Simulation summary

[rev-vdW-DF2] Mo(PhMe) adsorbed on Mo(110) precovered with 9.1 O per nm², 1.75 nm² cell: d_min(Mo_ads-Mo_surf) = 2.71 Å, longest molybdenum-carbon bond length in the adsorbate = 2.39 Å, d_max(C-C) within the adsorbate = 1.50 Å